Relaxed structures from a DFT study of the reaction MoOF4* → MoF4* + O* on Mo(110) precovered with 10.7 F per nm²

They can include metastable forms and reference structures, such as a clean host or a free molecule. Learned potentials proposed many of the starting structures, and made any amorphous part.

A slab (F12Mo64), relaxed in rev-vdW-DF2 with the first 32 atoms held:
76
Lattice="10.9074 0 0 -3.6358 10.2836 0 0 0 22.5" pbc="T T F"
Mo 0 0 6
Mo 2.727 0 6
Mo 5.454 0 6
Mo 8.181 0 6
Mo -0.909 2.571 6
Mo 1.818 2.571 6
Mo 4.545 2.571 6
Mo 7.272 2.571 6
Mo -1.818 5.142 6
Mo 0.909 5.142 6
Mo 3.636 5.142 6
Mo 6.363 5.142 6
Mo -2.727 7.713 6
Mo 0 7.713 6
Mo 2.727 7.713 6
Mo 5.454 7.713 6
Mo 0.909 1.285 8.226
Mo 3.636 1.285 8.226
Mo 6.363 1.285 8.226
Mo 9.089 1.285 8.226
Mo 0 3.856 8.226
Mo 2.727 3.856 8.226
Mo 5.454 3.856 8.226
Mo 8.181 3.856 8.226
Mo -0.909 6.427 8.226
Mo 1.818 6.427 8.226
Mo 4.545 6.427 8.226
Mo 7.272 6.427 8.226
Mo -1.818 8.998 8.226
Mo 0.909 8.998 8.226
Mo 3.636 8.998 8.226
Mo 6.363 8.998 8.226
Mo 2.75 0.014 10.424
Mo 5.434 0.002 10.417
Mo 3.644 5.146 10.425
Mo 6.362 5.148 10.43
Mo -1.82 5.156 10.421
Mo 0.907 5.164 10.441
Mo 0.025 0.018 10.452
Mo 7.296 2.545 10.503
Mo -0.892 2.561 10.516
Mo 1.832 2.586 10.499
Mo 4.566 2.574 10.478
Mo -2.721 7.695 10.502
Mo 0.013 7.702 10.47
Mo 2.742 7.689 10.506
Mo 5.484 7.687 10.528
Mo 4.536 10.279 10.455
Mo 3.547 9.069 12.525
Mo 3.754 1.114 12.602
Mo -0.037 3.896 12.608
Mo 2.68 3.854 12.589
Mo 5.362 3.864 12.59
Mo 8.111 3.892 12.595
Mo 1.896 6.392 12.649
Mo 0.816 8.994 12.637
Mo 6.322 9.049 12.612
Mo -1.855 9.068 12.611
Mo 0.983 1.151 12.726
Mo 6.487 1.184 12.676
Mo -0.85 6.331 12.708
Mo 9.22 1.147 12.789
Mo 4.574 6.255 12.774
Mo 7.39 6.264 12.789
F 3.926 2.892 14.029
F 1.282 3.029 14.035
F 4.833 8.332 14.016
F 6.647 3.12 14.059
F 9.425 3.244 14.086
F 0.614 7.304 14.113
F 7.677 8.404 14.099
F 7.807 0.852 14.313
F 6.023 6.088 14.337
F 3.17 6.211 14.333
F -0.266 0.938 14.372
F -2.044 6.188 14.374
